At the DFT-PBEsol level, Br_Te (next to 3 Hf) in a sheet of Hf3SnSe6Te2 (1 in 6) (remark: doubtful) shows a work function Φ of 5.32 eV.
According to r2SCAN+rVV10, a Pt2NiCu3(110) slab [C2/m] (10.1 Å film) has a work function Φ of 4.81 eV.
According to DFT-PBEsol, a neutral Ag-on-Pt antisite (4-fold site) in Sr2Pt3AgSn4 [P-4m2] (30-atom cell) has a density of states N(E) averaged over approximately EF ± 0.4 eV of 0.434 states/eV per atom.
According to hybrid DFT (HSE06), a NbRhCoGa(110) slab [F-43m] (8.6 Å film) has a calculated band gap of 0.00 eV.
At the optPBE-vdW level, I substituting for Se in MgCu2SnSe4 [P-42m] (6.25% I) shows a density of states N(E) averaged over approximately EF ± 0.4 eV of 0.142 states/eV per atom.
According to hybrid DFT (HSE06), Sn_In (site 4 of 4) in ScIn4N5 [Cm] (1 in 12) has a substitution energy E_sub of 0.53 eV.
At the DFT-PBEsol level, a (110) film of MgZnTe2 (about 11 Å thick) shows a CBM depth below vacuum of 3.44 eV.
At the r2SCAN+rVV10 level, a neutral Mn-on-Cu antisite in Mn3CuAl4 [P4/mmm] (32-atom cell, from the pure elements) (remark: doubtful: it includes the strain energy of another functional's geometry) shows a defect formation enthalpy ΔHf of 0.28 eV.
At the DFT-PBEsol level, Ti4RuPd [P4/mmm] shows a C33 of 225.0 GPa, a C44 of 92.42 GPa, a VRH Poisson's ratio of 0.289, an isotropic aggregate VP of 6.144 km/s, a polycrystalline transverse sound velocity of 3.345 km/s and an elastic Debye temperature θD of 449.7 K.
According to HSE12, an Ag2Cr2SiS6(010) slab [C2/m] (15.4 Å film) (remark: not the ground state) has a calculated band gap of 2.02 eV.
At the DFT-PBEsol level, SrSiV2O8 [P-3] shows an average ε∞ of 3.853, a long-wavelength index of refraction (isotropic average) of 1.963 and a Δn (ne − no) of -0.101.
According to r2SCAN+SOC, a Ta2Nb5(0001) slab [R-3m] (19.9 Å film) has a density of states N(E) averaged over approximately EF ± 0.2 eV of 1.236 states/eV per atom.
According to DFT-PBEsol, Y5GaGe3 [Cm] has a volume of 23.2 A^3/atom.
At the PBEsol+DMFT level, V4Cr3Ru [Pmmm] shows a long-time d-shell moment in the paramagnet (maximum over sites) of 0.159 Bohr magnetons, a max. instantaneous d moment of 1.961 Bohr magnetons and a quasiparticle mass enhancement of 1.227.
According to r2SCAN+SOC, Sb_W (next to 1 C and 5 N) in NbW3CN3 [Cm] (1 in 9) (remark: doubtful: it includes the strain energy of another functional's geometry) has a substitution energy E_sub of 4.14 eV.
At the vdW-DF3-opt1 level, a CoPS(110) slab [P21/c] (11.3 Å film) shows a work function Φ of 5.11 eV.
At the PET-OMat-S (machine-learned potential) level, In_As× (site 2 of 4) in InGa4As4Sb [Cm] (30-atom cell, from the pure elements) shows a defect formation enthalpy ΔHf of 1.96 eV.
At the vdW-DF2 level, Pt2NiCu5 [Pbam] shows a density of states N(E) averaged over approximately EF ± 0.4 eV of 0.706 states/eV per atom.
At the optB88-vdW level, TiCu2Ni3 [Imm2] shows a volume of 12.1 A^3/atom.
At the HISS level, a KBH4(001) slab [P42/nmc] (6.5 Å film) shows a calculated Eg^dir of 7.481 eV.
At the hybrid DFT (HSE06) level, V12CuGe3 [Pmmm] shows a density of states N(E) averaged over approximately EF ± 0.4 eV of 0.873 states/eV per atom.
In the lab, BaSi2 (Pnma) shows a band gap of 1.3 eV. At the M05-2X level, orthorhombic BaSi2 [Pnma] shows a calculated largest spacing between adjacent energy levels near the Fermi level of 3.108 eV and a calculated E_LUMO − E_HOMO of 3.108 eV.
At the DFT-PBEsol level, Sr3Al3SiGeNbO14 [P3] shows a median optical transition energy E_med of 9.795 eV and an E_mix (ref. Sr3Al3Ge2NbO14 and Sr3Al3Si2NbO14, both P321) of 0.291 meV/atom.
According to DFT-PBEsol, Y2PdGe2 [P4/mbm] (remark: without LO-TO splitting) has a top zone-centre optical mode of 238 cm^-1.